DFT results

* Ba1 O6 Ru2 [Pbam, no. 55]: HSE06 hybrid DFT (remark: doubtful: it includes the strain energy of another functional's geometry) formation energy -1.2 eV atom⁻¹
* Se4 Sn1 Zr1 [P2_1/m, no. 11], 2D sheet, 1-layer-thick film: DFT-LDA (remark: doubtful: it includes the strain energy of another functional's geometry) formation energy -0.8 eV atom⁻¹
* Al3 Cu1 Ge2 In1 Mg2 [Amm2, no. 38]: MS-PBEl formation energy -0.1 eV atom⁻¹
* Ca1 Cu3 Ge4 O12 [Im-3, no. 204]: HSE06 hybrid DFT formation energy -1.5 eV atom⁻¹
* ZnSb2 [P43212]: HSE06 hybrid DFT formation energy -0.1 eV atom⁻¹
* Al1 In1 S2 [C2/m, no. 12]: WC (remark: doubtful: it includes the strain energy of another functional's geometry) formation energy -0.8 eV atom⁻¹
* Po2 Rb3 Se2 Ta1 [Fmm2, no. 42]: DFT (PBEsol) formation energy -0.8 eV atom⁻¹
* Cu8 Li5 Zn1 [C2/m, no. 12]: r2SCAN meta-GGA formation energy 0.0 eV atom⁻¹
* ScPd4Au3 [I4/mmm]: HSE06 hybrid DFT (remark: doubtful: it includes the strain energy of another functional's geometry) formation energy -0.6 eV atom⁻¹
* Ti2AgAu3 [Imma]: PET-OMat-S (machine-learned potential) formation energy -0.3 eV atom⁻¹
* Pb2SiGeO6 [Fm-3m]: r2SCAN meta-GGA formation energy -1.8 eV atom⁻¹
* Hf4 P5 [I4/m, no. 87]: r2SCAN meta-GGA formation energy -1.2 eV atom⁻¹
* Ag2 Cu1 Se4 Sn1 [I-42m, no. 121]: BEEF-vdW (remark: doubtful: it includes the strain energy of another functional's geometry) formation energy -0.2 eV atom⁻¹
* Ga1 Rh2 Si1 Y1 [P4/nmm, no. 129]: r2SCAN meta-GGA formation energy -1.1 eV atom⁻¹
* Rb2Pt3S4 [Fmmm]: r²SCAN+rVV10 formation energy -0.9 eV atom⁻¹
* B4 Mn2 Mo1 [Immm, no. 71]: DFT (PBEsol) formation energy -0.5 eV atom⁻¹